DFT results

Calculations on YLi2AsO4 (space group P2/m, #10) with RPA@r2SCAN yield an enthalpy of formation of -2.18 eV atom⁻¹.